Calculated properties

With HSE, we obtain for Bi$_{4}$Ta$_{2}$O$_{11}$ [#2] a theoretical E$_{g}$ of 4.01 eV.